Calculated properties

At the HSE06 hybrid DFT level, an O vacancy near the interface of nitrided SiO2 on 4H-SiC(11-20) (3.4 Å into the amorphous SiO2 from interface 1, at a site bonded to 2 Si) (remark: one site in one model; a metastable level; this method missed its lab check) shows an ε(+2/+1) − E_VBM, 4H-SiC of 0.19 eV, an E_CBM − ε(+2/+1) in 4H-SiC of 2.94 eV, a Fermi level above the amorphous SiO2 VBM at which charge states +2 and +1 have equal formation energy of 2.74 eV and an E_C − E_t (+2/+1, a-SiO2) of 4.73 eV.